Simulation summary

r²SCAN predicts that the (100) surface of ZrIrSi (No. 62) has a surface energy of 2.40 J/m2.
r²SCAN predicts that the (100) surface of tetragonal platinum(II) sulfide has a surface energy of 1.10 J/m2.